Simulation summary

Formula  Space group  System  Theory  Remark  ²⁹Si Fermi contact term [MHz]  ²⁹Si anisotropic hyperfine parameter b (with A∥ = a + 2b) [MHz]
diamond cubic Si  Fd-3m  Al on Si's site next to B on Si's site, charge -1, spin 1/2, about C3v symmetry, nucleus: Si with 4 Si at 2.36 to 2.37 Å, 6.44 Å from the atom with the most spin, mean of 3 alike  DD-PBE0 on HSE06 geometries  probably depends on the cell's size; the isotropic part lacks core polarization  -1.88  -1.85